crystal & space group & system & functional & remark & result \\
\hline
bare Pt(111) & - & one impact of a neutral 6.8 eV Xe atom, incident at 30° from the normal, on a line that passes 1.53 Å from Pt at the top and 1.72 Å from Pt at the top, slab at 0 K, depths below the host's highest atom, negative above it & r2SCAN molecular dynamics & one trajectory, not a mean & kinetic energy of the projectile (at 122.6 fs) 2.47 eV; kinetic energy of the projectile (at 158.6 fs) 2.73 eV; kinetic energy of the projectile (at 218.6 fs) 2.97 eV; kinetic energy of the projectile (at 248.6 fs) 2.98 eV; kinetic energy of the projectile (at 278.6 fs) 2.96 eV; kinetic energy of the projectile (at 338.6 fs) 2.90 eV \\
a-In–Ga–Zn–O with cation ratio In:Ga:Zn = 2:1:1 & - & In atom (with a share of the trapped electrons; neighbours O at 2.11, 2.17, 2.20 and 2.21 Å; nearest metal In at 2.86 Å; 3.76 Å from the defect) at an O vacancy holding one H (charge -1; as H on metal; the missing O was bonded to 1 In and 2 Ga; nearest metals Ga at 1.9 Å, In at 2.0 Å, Ga at 2.7 Å, Zn at 3.1 Å and Zn at 3.3 Å) & r2SCAN & not checked against measurements; a learned potential made the glass; it may ionize in a larger cell; metals trap two of the electrons, and in HSE06 such forms are almost never as stable as charge +1; without the cell's charged background, about 0.2 eV higher per unit of positive charge; with the core hole its sign may differ & initial-state In 1s binding-energy shift (relative to its element's mean in the defect-free film) 0.01 eV; initial-state In 1s binding-energy shift (relative to the same atom without the defect) -0.11 eV \\
the gas-phase dissociative ionization e⁻ + SnClI → SnI + Cl⁺ + 2 e⁻ & - & - & r2SCAN-D4//ωB97X-D3(BJ) & not checked against measurements & thermochemical threshold energy at 0 K 16.88 eV \\
ordered Sc$_{0.125}$Al$_{0.875}$N & Cm & B interstitial, alloy with ordered site occupancies & r2SCAN with HSE06 band edges & a lower state may be missing; an unsure finite-size correction; the host's gap may be too narrow & transition level above valence band (+3/+2) 2.45 eV; transition level below conduction band (+3/+2) 2.90 eV \\
antipolar orthorhombic Pbca HfO$_2$ & - & epitaxial constraint: polar phase (111), biaxial strain -2%, orientation chosen by lowest energy for this phase & PBEsol & not checked against measurements & shortest edge of the pseudocubic cell 4.960 Å; middle edge of the pseudocubic cell 5.010 Å; longest edge of the pseudocubic cell 5.181 Å \\
gas-phase dissociative ionization e⁻ + Et2O → OEt⁺ (rearranged) + C2H5 + 2 e⁻ & - & parent molecule: diethyl ether & r2SCAN-D4//ωB97X-D3(BJ) & - & thermochemical threshold energy at 0 K 9.62 eV \\
SiH4 adsorbed on bare Ir(111) & - & coverage 0.98 per nm², reacted: split into SiH (on Ir) and 3 × H (on Ir), 3 Si-H bonds opened & vdW-DF2 & - & shortest bond from adsorbate Si to surface Ir 2.33 Å \\
F-decorated O vacancy close to the interface of Al$_2$O$_3$ on Si(001) & - & 0.2 Å into the amorphous Al2O3 from interface 1, the upper (001) face of Si against Al2O3 & HISS & one site in one model; shallow levels aren't counted & stable charge with the Fermi level at the VBM of Si 1 e; stable charge with the Fermi level at the CBM of Si -1 e \\
vacant O site near the boundary between non-crystalline SiO$_2$ and non-crystalline InGaZnO$_4$ & - & site with 1 Ga, 1 In and 1 Zn neighbors in amorphous InGaZnO$_4$, 6.4 Å away from interface 1 & HSE06 & one site in one model; a nearby site is lower; a lower state of another sort isn't counted; a lower structure may be missing; this method missed its lab check & effective correlation energy U (charge +1) -0.93 eV \\
Ru(cyclo[CCHCHCHCHCH])(chd)* → Ru(chd)* + cyclo[CCHCHCHCHCH]* on Ru(10$\bar{1}$5) & - & chd: 1,3-cyclohexadiene & optB88-vdW//rev-vdW-DF2 & the same calculation in rev-vdW-DF2 missed its lab check & activation barrier from the adsorbed reactant 1.30 eV \\
gaseous CuCl & - & name: copper monochloride & binary-encounter-Bethe (BEB) theory on Hartree-Fock orbitals with an ωB97M-V threshold & not checked against measurements; Hartree-Fock's electronic state may differ from DFT's & electron-impact ionization rate coefficient (Maxwellian electrons, kT = 2 eV) 2.5e-16 m³/s; electron-impact ionization rate coefficient (Maxwellian electrons, kT = 3 eV) 1.8e-15 m³/s; electron-impact ionization rate coefficient (Maxwellian electrons, kT = 5 eV) 1.1e-14 m³/s; electron-impact ionization rate coefficient (Maxwellian electrons, kT = 10 eV) 5e-14 m³/s \\
a 5-layer stack of BN in Ab Bc Cb Ac Ca stacking & - & sites lettered from the bottom, anions in capitals & rev-vdW-DF2 & not checked against measurements & lattice constant (fixed at the lone layer's) 2.509 Å; interlayer binding energy (per interface) 21.22 meV/Å²; electrostatic potential step (vacuum above minus below) -4.6 mV; out-of-plane 2D polarization (positive upward) -0.041 pC/m \\
amorphous SiO2 with 4.1 OH per nm², carrying the product of Ru(chd)(CO)3 → Ru(chd)(CO)2* + CO & - & reaction Ru(chd)(CO)2* + H2 → Ru(chd)(CO)2(H2) (which leaves the surface), A = 1.45 nm², P = 10 Pa & transition-state theory on optB88-vdW//r2SCAN+rVV10 & not checked against measurements; one patch of a glass that a learned potential made; the precursor's own reaction is doubtful; the slab has a lower form & Arrhenius activation energy of desorption of the gaseous product (250 °C) 0.75 eV; log10 of the rate constant of desorption of the gaseous product in s⁻¹ (250 °C) 10.6 \\
gas-phase dissociative electron attachment e⁻ + Ir(Me-amd)(C2H4) → Ir(C2H4) + Me-amd⁻ & - & Me-amd: N,N'-dimethylacetamidinato & B2GP-PLYP-D3(BJ)//ωB97X-D3(BJ) & not checked against measurements & thermochemical threshold energy at 0 K 2.04 eV \\
exchange reaction GeCl$_4$(g) + Al(CH$_3$)$_3$(g) → GeCl$_3$CH$_3$(g) + Al(CH$_3$)$_2$Cl(g) & - & - & r2SCAN-D4//ωB97X-D3(BJ) & not checked against measurements & activation enthalpy at 298 K (from separated reactants, singlet path) 39.0 kJ/mol \\
wurtzite AlN & P63mc & P on Al's site, charge +1, spin 1/2, about Cs symmetry, nucleus: Al with 4 N at 1.88 to 1.90 Å, 5.18 Å from the atom with the most spin, mean of 2 alike & HSE06 & this charge is never the stable one; the isotropic part lacks core polarization & isotropic ²⁷Al hyperfine coupling a 12.6 MHz; axial ²⁷Al hyperfine coupling b (A∥ = a + 2b) 0.55 MHz \\